{"compound": "hydroxylated m-ZrO2(-111) at a bridging OH coverage of 4.5 nm⁻²", "system": "Hf atom (in C7H12HfNO; bonded to O, N and 5 C, and to 2 O of the surface) of the adsorbed product of the step O-Hf(C5H5)(NMe2)2* + H2O → O-Hf(C5H5)(NMe2)(OH)* + HNMe2 (earlier: HfCp(NMe2)3 binds at O-H and loses NMe2 as HNMe2), θ = 0.75 nm⁻²", "method": "PBEsol ΔSCF on r2SCAN+rVV10 geometries", "remark": "its lab check passed, but had no case like this; its calibration, in a metal, may not carry over; the product may have lower forms; less sure for a transition metal in a compound", "core-level Hf 4f7/2 binding energy (from the vacuum level of the adsorbate-free surface, calibrated to one measured line) [eV]": 20.52}